We ran LAK + Landauer transport on the CsCl-type NiAl(110) / one sheet of graphene / CsCl-type NiAl(110) junction (listed from the bottom up, matched at 8:18:8 surface cells, strained by up to 1.4%, close-packed rows parallel, taking the sheet's zigzag rows) (remark: the same calculation in r2SCAN missed its lab check on sharp joins of pure metals; an idealized interface; a lower structure may exist) and found that its specific resistance is 35.2 fΩ m², its mean electron reflectivity is 97.3 % and its area-normalized Landauer conductance is 0.02763 ×10¹⁵ S/m².
We ran r2SCAN+rVV10 on zinc blende AlN with Ca on 8.33% of the cation sites and Hf on 8.33% of the cation sites (stress-free, one quasi-random Al40Ca4Hf4N48 cell) (remark: not checked against measurements) and found that its unit-cell dimension a is 4.480 Å.
We ran r2SCAN-D4//ωB97X-D3(BJ) on the unimolecular decomposition of MoOF<sub>4</sub>(g) to MoOF<sub>3</sub>(g) and F(g) (remark: not checked against measurements) and found that its dissociation energy at 0 K is 4.76 eV.
We ran DFT-PBEsol on the (100) surface of Mo in Im-3m (unreconstructed) (remark: not checked against measurements) and found that its γ<sub>surf</sub> is 3.6 J/m². In the lab, Mo (Im-3m) shows a mean surface energy of 1.96 J/m² (solid at melting point).
When the gas-phase ligand exchange MoCp(CO)2(NO) + AlH3 → MoH(CO)2(NO) + AlH2Cp is calculated with ωB97M-V//ωB97X-D3(BJ) (remark: not checked against measurements; one step's saddle wasn't found in DFT), the 298 K enthalpy of the transition structure for elementary step 1 of 2 on the singlet PES relative to infinitely separated reactants is 30.0 kJ/mol.
We ran PBEsol on HSE06 geometries on an N dangling bond (backed by two Si) with O in place of the N (charge 0; 0.6 Å into the amorphous Si3N4 from the interface; nearest its centre are O at 0.0 Å, Si at 1.6 Å and Si at 1.6 Å) in a stack of Si<sub>3</sub>N<sub>4</sub>-on-silicon system with (001) substrate orientation (remark: atoms' shifts narrowly missed their lab check; one small model of the interface) and found that its mean defect-induced chemical shift of the nitrogen 1s binding energy (initial state, 2 atoms at 2.8 Å from the defect centre) is 0.07 eV, its defect-induced initial-state Si 2p CLS of a single atom at 2.8 Å from the centre of the defect is -0.09 eV, its defect-induced initial-state Si 2p CLS of a single atom at 3.1 Å from the centre of the defect is -0.09 eV, its mean defect-induced chemical shift of the silicon 2p binding energy (initial state, 2 atoms at 3.3 Å from the defect centre) is 0.01 eV, its mean defect-induced chemical shift of the silicon 2p binding energy (initial state, 2 atoms at 3.4 Å from the defect centre) is 0.00 eV and its defect-induced initial-state Si 2p CLS of a single atom at 3.5 Å from the centre of the defect is 0.05 eV.
When an O atom (neighbours Ga at 1.79 Å (which has 4 O), Zn at 1.86 Å (4 O), Zn at 1.95 Å (3 O); 2.41 Å from the defect) at an O vacancy holding two H (charge 0; as two H on metals; the missing O was bonded to 1 In, 1 Ga and 2 Zn; nearest metals In at 1.9 Å, Zn at 2.4 Å, Zn at 2.4 Å, Ga at 2.7 Å and Zn at 3.4 Å) in amorphous In-Ga-Zn oxide (In:Ga:Zn = 1:1:2) is calculated with HSE06 ΔSCF on r2SCAN geometries (remark: not checked against measurements; a learned potential made the glass; includes a lasting rearrangement of the glass), the XPS chemical shift ΔE<sub>b</sub> of the O 1s level relative to its mean in the defect-free film is 0.26 eV.
We ran HSE06 ΔSCF on r2SCAN+rVV10 geometries on a Si atom (bonded to 2 Cl, and to O of the surface) of intact adsorbed SiCl2 on silanol-terminated SiO<sub>2</sub> (α-cristobalite, (101) face) with 4.9 single ≡Si–OH sites per nm² (surface coverage 0.61 nm⁻²) (remark: its lab check passed, but had no case like this; at best metastable, as a reacted form is lower) and found that its BE(Si 2p3/2) relative to E<sub>vac</sub> of the surface prior to adsorption (single-line experimental calibration) is 108.00 eV and its Si 2p3/2 binding energy shift relative to the substrate peak is -0.69 eV.